Simulation summary

Pb2EuAl3O8 (Pn-3m) by r2SCAN meta-GGA → effective density of valence states at 300 K 8.6e+20 per cm³, distance to the next valence band of its spin 0.00 eV, distance to the valence top of the other spin 0.30 eV
C13H11FeN2O9 (P-1) by r2SCAN+rVV10 → energy above hull 226 meV/atom, cohesive energy 5.15 eV/atom, density 1.86 g/cm³
Fr5ClF4 (C2/m) by HSE06 hybrid DFT → calculated least direct gap 5.88 eV, calculated band gap with spin-orbit coupling 5.72 eV, calculated least direct gap with spin-orbit coupling 5.77 eV
CePa2Pu3P6 (C2/m) by r2SCAN meta-GGA → formation energy -1.6 eV per atom
Pr2BiO2 (I4/mmm) by r2SCAN meta-GGA → bulk modulus 67 GPa
C7H4BrN (P2_1/c) by r2SCAN+rVV10 → mean Bader charge (C) 0.13 e, mean Bader charge (H) 0.10 e, mean Bader charge (N) -1.27 e, mean Bader charge (Br) -0.05 e
EuHgBr2 (R-3m) by r2SCAN+rVV10 shifted to the HSE06 gap → onset of direct absorption at 1 per μm 3.15 eV, calculated onset above band gap 0.00 eV, onset of direct absorption at 10 per μm 3.21 eV, direct absorption at 589 nm 0.00 per μm, efficiency of an ideal solar cell 0.5 μm thick by direct absorption 3.1 %
ZrRhIn2 (I4/mmm) by r2SCAN meta-GGA → shear modulus 49.8 GPa, Young's modulus 130 GPa, Poisson ratio 0.31, density 8.96 g/cm³, hydrostatic bulk modulus 112 GPa, universal anisotropy index 0.25
Sc6Ni13Ga4 (Im-3m) by r2SCAN meta-GGA → formation energy -0.6 eV per atom
LaMgIn2 (P4/mmm) by r2SCAN meta-GGA → volume 27 Å³ per atom
Mg4Sn (Imma) by r2SCAN meta-GGA → formation energy 0.0 eV per atom
V2WMo2 (R-3m) by r2SCAN meta-GGA → formation energy -0.1 eV per atom